Formula	Case	Method	Remark	Lower limit of log10 of the uptake rate on Cu(111) over that on SiO2 (150 °C)	Lower limit of log10 of the uptake rate on Cu(111) over that on SiO2 (250 °C)	Lower limit of log10 of the uptake rate on Cu(111) over that on SiO2 (350 °C)	Upper limit of log10 of the uptake rate on Cu(111) over that on SiO2 (150 °C)	Upper limit of log10 of the uptake rate on Cu(111) over that on SiO2 (250 °C)	Upper limit of log10 of the uptake rate on Cu(111) over that on SiO2 (350 °C)
bare Cu(111) versus amorphous SiO2 with 4.1 OH per nm²	initial uptake of (1,3-cyclohexadiene)(methylcyclopentadienyl)iridium with no inhibitor, precursor at 10 Pa	transition-state theory on r2SCAN+rVV10 (no better than guessing on published processes)	this method missed its lab check on sticking probabilities; first steps on ideal surfaces, not a film's selectivity; one patch of a glass that a learned potential made; the limits are for a further step that takes 1 s or no time; the slab has a lower form; this approach missed its lab check on selectivity	-0.1	0.1	0.1	1.8	4.2	5.6